PBEsol predicts that zirconium(IV) fluoride (ZrF₄) (Ccce, orthorhombic) has a calculated minimum vertical band gap of 5.537 eV.

vdW-DF-cx predicts that elemental tin (Sn) (P6₃/mmc, hexagonal) (+1.6% (112̄0) biaxial strain, out-of-plane dimension fixed) has an average DOS within approximately ±0.2 eV of the Fermi level of 0.050 states/eV per atom, a strain energy per atom of 5.307 meV atom⁻¹ and a mean biaxial stress (tension positive) of 1.408 GPa.

MACE-MPA-0 (machine-learned potential) gives SnGeO4 (I-4m2) a ΔE_f of -1.71 eV atom⁻¹.

PBE gives Ni₁₂AsP₂ (Pm, monoclinic) a largest on-site spin moment of 0.000 Bohr magnetons.